hafnium tantalum aluminum carbide (Hf2Ta2AlC3) (P63/mmc), substitutional Zr impurity at the Hf site, with 6.25% zirconium / r²SCAN / density of states within about 0.4 eV of the Fermi level: 0.239 states/eV per atom
Ru5Rh4Pt intermetallic (Pm), neutral Ru vacancy (site 4 of 5), supercell of 40 atoms / HSE / density of states within about 0.4 eV of the Fermi level: 0.859 states/eV per atom
Fe5Ni3 intermetallic (R3m), substitutional Mo impurity at the Fe site (site 2 of 5), with 20% molybdenum / GGA-PBEsol / density of states within about 0.4 eV of the Fermi level: 1.223 states/eV per atom / spin polarisation near the Fermi level: -32.87 % / net spin moment of the cell: 11.45 μB / largest spin moment on one atom: 2.598 μB
nickel bismuth selenide (Ni3Bi2Se2) (C2/m), substitutional Pt impurity at the Ni site (site 1 of 3), substituted fraction x = 1/12 / r²SCAN / density of states within about 0.4 eV of the Fermi level: 0.336 states/eV per atom
Mg2La3Al7 intermetallic (R-3m), neutral La vacancy (20-fold site), supercell of 48 atoms / HSE12s+SOC / density of states within about 0.4 eV of the Fermi level: 0.311 states/eV per atom
Ir2PtCuAl8 (P422), Fe substituting for Cu, 1 in 4 / GGA-PBEsol / density of states within about 0.4 eV of the Fermi level: 0.454 states/eV per atom
HfTaS2Se2 (P2/m) / vdW-DF3-opt2 / density of states within about 0.4 eV of the Fermi level: 0.384 states/eV per atom
Rh4CuAl3 (Pmmm), Ni substituting for Cu, 1 in 4 / optB86b-vdW / density of states within about 0.4 eV of the Fermi level: 0.464 states/eV per atom
palladium nickel germanide (PdNiGe) (P4/nmm), substitutional Cd impurity at the Ge site, substituted fraction x = 1/8 / MS-B86bl / density of states within about 0.4 eV of the Fermi level: 0.273 states/eV per atom
AuAl intermetallic (P-31m), substitutional Tl impurity at the Al site, substituted fraction x = 1/18 / HSE / density of states within about 0.4 eV of the Fermi level: 0.175 states/eV per atom
copper germanium sulphide (Cu2GeS3) (Cm), substitutional Pd impurity at the Ge site, substituted fraction x = 1/5 / r²SCAN+D3(BJ)-ATM / density of states within about 0.4 eV of the Fermi level: 0.281 states/eV per atom
Mn2GeS4 (Fd-3m), neutral Ge-on-Mn antisite, 28-atom cell / HSE / density of states within about 0.4 eV of the Fermi level: 0.073 states/eV per atom / spin polarisation near the Fermi level: -2.91 % / net spin moment of the cell: 34.47 μB / largest spin moment on one atom: 4.503 μB
La2AgBi intermetallic (P4/mmm), neutral Bi vacancy, supercell of 32 atoms / GGA-PBEsol / density of states within about 0.4 eV of the Fermi level: 0.982 states/eV per atom
CoNi2CuAl4 intermetallic (P4mm), neutral Co-on-Ni antisite defect (site 1 of 2), supercell of 32 atoms / vdW-DF2 / density of states within about 0.4 eV of the Fermi level: 0.387 states/eV per atom / spin polarisation near the Fermi level: 5.33 % / net spin moment of the cell: 1.736 μB / largest spin moment on one atom: 0.453 μB
titanium tungsten palladium germanide (Ti2WPd3Ge3) (Amm2) / r²SCAN+SOC / density of states within about 0.4 eV of the Fermi level: 0.698 states/eV per atom
TiFe2Al (P4/mmm) / v2-sregTM / density of states within about 0.4 eV of the Fermi level: 0.792 states/eV per atom / largest spin moment on one atom: 0.499 μB
PdAu2Zn5 intermetallic (C2/m), substitutional Pt impurity at the Pd site, substituted fraction x = 1/4 / r²SCAN / density of states within about 0.4 eV of the Fermi level: 0.223 states/eV per atom
hafnium cobalt arsenide (HfCoAs) (Pnma) / r²SCAN / density of states within about 0.4 eV of the Fermi level: 0.393 states/eV per atom
IrNiO4 (I41md) / HSE / density of states within about 0.4 eV of the Fermi level: 0.198 states/eV per atom / spin polarisation near the Fermi level: 39.61 % / largest spin moment on one atom: 1.156 μB
Nb3In intermetallic (P4/mmm) / r²SCAN+SOC / density of states within about 0.4 eV of the Fermi level: 0.614 states/eV per atom
cobalt copper nickel phosphide (Co4Cu3NiP4) (I-42m) / vdW-DF2 / density of states within about 0.4 eV of the Fermi level: 0.528 states/eV per atom
Nb2Ta2VAl intermetallic (C2/m) / r²SCAN / density of states within about 0.4 eV of the Fermi level: 0.934 states/eV per atom / energy of mixing from Nb2V3Al and Nb2Ta3Al in the R-3m structure: -4.743 meV/atom
TaNbNi intermetallic (Fmmm), substitutional Pd impurity at the Ni site, substituted fraction x = 1/12 / BEEF-vdW / density of states within about 0.4 eV of the Fermi level: 1.024 states/eV per atom
Pd8InAl2 intermetallic (P-1) / GGA-PBEsol / density of states within about 0.4 eV of the Fermi level: 0.417 states/eV per atom